Computed values

compound, case, method, energy of mixing from SnSSe and HfSSe as such sheets [meV/atom]
Hf2SnS3Se3, sheet, PET-OMAD-S (machine-learned potential), 46.72